Calculated properties

BaHfAs2O8 (C2/m, monoclinic) by LAK (remark: doubtful) => hole conductivity effective mass (directional harmonic mean) 3.658 mₑ
Au8In (C2/m, monoclinic), (100) face, 17.2 Å film by GGA-PBEsol => computed bandgap 0.00 eV
CBiO3, neutral V_C center in a sheet, 40-atom cell by r2SCAN+D4 => total magnetic moment per cell 4 Bohr magnetons, maximum spin magnetic moment on a single atom 0.777 Bohr magnetons
CsAgTeS3 (P21/c, monoclinic), P_S center (site 3 of 3), 1 in 12 by r²SCAN => length of lattice vector a 7.829 Å, unit cell dimension b 11.06 Å, cell length c 8.859 Å, ⟨d_NN⟩ (dopant site, 3-fold coordination) 2.451 Å, change in cell volume per atom 0.719 %
Zn5SSe2Te2 (I-4m2, tetragonal) by DD-RSH-CAM => computed widest gap in the density of states around E_F 2.458 eV, computed HOMO-LUMO gap 2.458 eV
MgB2GeO6 (R-3), neutral B vacancy, 40-atom cell by r²SCAN => computed widest gap in the density of states around E_F 3.455 eV, computed HOMO-LUMO gap 1.118 eV
InGaZnO4 (R3m, rhombohedral), Nb_Zn center, 1 in 4 by r2SCAN+rVV10 (remark: doubtful: the moment doesn't fit the electron count, so bands are partly filled on this k-mesh) => total magnetic moment per cell 1.974 Bohr magnetons, maximum spin magnetic moment on a single atom 1.064 Bohr magnetons
SiC2N4 (Pn-3m, cubic) by SCAN+rVV10 => computed bandgap 4.76 eV
Ti4Pt3 (R-3, rhombohedral), Hf_Ti center (site 2 of 3), 1 in 16 by WC => electronic density of states near the Fermi level (within about 0.4 eV) 1.079 states/eV per atom
NiSe (P42/mnm, tetragonal), (001) face, 10.7 Å film by HSE (remark: doubtful: it includes the strain energy of another functional's geometry) => γ_surf 0.62 J/m2
CaZnS2 (Pmmn) by GGA-PBEsol => ΔE_f -1.33 eV per atom
Sc4Ru3Fe (I4/mmm) by HSE => magnetic moment 0.30 Bohr magnetons per atom